formula, system, theory, binding energy E_b (positive = bound) for Mg_{Hf}× + Zr_{Hf}× ⇌ (Mg_{Hf}–Zr_{Hf})× [eV], binding energy E_b (positive = bound) for Mg_{Hf}′′ + Zr_{Hf}× ⇌ (Mg_{Hf}–Zr_{Hf})′′ [eV]
m-HfO2, magnesium–zirconium defect pair (MgHf–ZrHf), r²SCAN, 0.03, 0.06